Simulation summary

* diindium pentatelluride (#87), +0.75% [001] uniaxial strain: LDA strain-induced change in total energy 0.313 meV/atom, axial stress under uniaxial loading (tensile positive) 0.407 GPa
* In4BP5 (#8), +2% (001) biaxial strain: PET-OMAD-S (machine-learned potential) strain-induced change in total energy 6.671 meV/atom, average of the two in-plane principal stresses (tension taken as positive) 2.366 GPa
* yavapaiite-type BaMoP2O8, +0.8% (001) biaxial strain: PET-OMat-S (machine-learned potential) strain-induced change in total energy 0.762 meV/atom, average of the two in-plane principal stresses (tension taken as positive) 1.005 GPa
* ordered Ge0.5Si2.5N4 (#6), +1.5% (001) biaxial strain: MACE-MPA-0 (machine-learned potential) strain-induced change in total energy 6.479 meV/atom, average of the two in-plane principal stresses (tension taken as positive) 6.164 GPa
* magnesium metasilicate ilmenite, (0001) biaxial strain, ε∥ = +3%, ε⊥ = 0: MACE-MPA-0 (machine-learned potential) strain-induced change in total energy 26.35 meV/atom, average of the two in-plane principal stresses (tension taken as positive) 14.65 GPa
* LiAg2 (#227), +2% (001) biaxial strain: MACE-MPA-0 (machine-learned potential) strain-induced change in total energy 2.637 meV/atom, average of the two in-plane principal stresses (tension taken as positive) 0.993 GPa
* delta-AuSn (#194), +3% (10-10) biaxial strain: PBEsol (remark: doubtful) strain-induced change in total energy 9.228 meV/atom
* L11 PtCu, +0.5% (0001) biaxial strain: MEAM (force field) strain-induced change in total energy 0.675 meV/atom, average of the two in-plane principal stresses (tension taken as positive) 1.540 GPa
* MoSeTe (#160), [1-100]–[11-20] shear strain: +6.75%: vdW-DF2 strain-induced change in total energy 15.04 meV/atom, shear component of the stress tensor 2.639 GPa
* ordered Ta0.75Nb0.25C (#65), -1.5% [001] uniaxial strain: PBE (remark: doubtful) strain-induced change in total energy 4.148 meV/atom
* K4Ag2AsBi (#38), +1.5% (001) biaxial strain: PET-MAD-S 1.6+D3(BJ) (machine-learned potential) strain-induced change in total energy 1.509 meV/atom, average of the two in-plane principal stresses (tension taken as positive) 0.456 GPa
* TiSi2O6 (C222), +4.5% shear strain between [001] and [100]: LDA strain-induced change in total energy 0.062 meV/atom, shear component of the stress tensor 0.514 GPa
* ordered W0.25Mo0.75Te2 (#187), -2% [11-20] uniaxial strain: LDA strain-induced change in total energy 4.304 meV/atom, axial stress under uniaxial loading (tensile positive) -2.909 GPa
* Li2NbBiO6 (#146), +1.5% (0001) biaxial strain: optB88-vdW strain-induced change in total energy 3.693 meV/atom, average of the two in-plane principal stresses (tension taken as positive) 3.177 GPa
* Ba3ZrTi2O9 (#25), [010]–[100] shear strain: +1.12%: PBE (remark: doubtful: the cell may not be fully relaxed) strain-induced change in total energy 0.558 meV/atom, shear component of the stress tensor 1.134 GPa
* Bi3SbSe3Te3 (#8), +1% (001) biaxial strain: r²SCAN strain-induced change in total energy 0.807 meV/atom, average of the two in-plane principal stresses (tension taken as positive) 0.413 GPa
* ordered Mg0.5Hg0.5Se (#160), +0.8% (0001) biaxial strain: PBE strain-induced change in total energy 0.930 meV/atom, average of the two in-plane principal stresses (tension taken as positive) 0.652 GPa
* PbFCl-type SrFBr, -3% [110] uniaxial strain: CHGNet 0.3.0+D3(BJ) (machine-learned potential) strain-induced change in total energy 2.845 meV/atom, axial stress under uniaxial loading (tensile positive) -1.568 GPa
* Mg2AsBr (#166), -0.5% (10-10) biaxial strain: PET-OMAD-S (machine-learned potential) strain-induced change in total energy 0.306 meV/atom, average of the two in-plane principal stresses (tension taken as positive) -0.403 GPa
* CdMg3S2Se2 (#35), (001) biaxial strain, ε∥ = +1.5%, ε⊥ = 0: PET-OMAD-S (machine-learned potential) strain-induced change in total energy 3.741 meV/atom, average of the two in-plane principal stresses (tension taken as positive) 1.558 GPa
* TaGe2 (I4/mmm), +3% uniaxial strain along [100], other dimensions held: PET-OMat-S (machine-learned potential) strain-induced change in total energy 8.864 meV/atom, axial stress under uniaxial loading (tensile positive) 5.536 GPa
* TaWCo6 (#187), +0.75% (0001) biaxial strain: EAM (force field) strain-induced change in total energy 1.675 meV/atom, average of the two in-plane principal stresses (tension taken as positive) 2.865 GPa
* Ba2ZrSnO6 (#123), +1.5% [001] uniaxial strain: rigid-ion Morse (force field) strain-induced change in total energy 2.628 meV/atom, axial stress under uniaxial loading (tensile positive) 3.804 GPa
* MoReS4, freestanding sheet, ε_biax = -1.2% in plane: MACE-MPA-0 (machine-learned potential) strain-induced change in total energy 5.598 meV/atom, mean normal membrane stress (tension positive) -2.523 N/m